Q: What does r2SCAN give for a Zn atom (bonded to 4 O at 1.91 to 2.03 Å) in amorphous InGaZnO4 of low density (5.53 g/cm³) (defect-free, quenched sample 3) (remark: such values missed their lab check; a learned potential made the glass)?
A: The ⁶⁷Zn NMR quadrupolar coupling parameter C_Q is -22.9 MHz and the electric-field-gradient (EFG) asymmetry η is 0.51.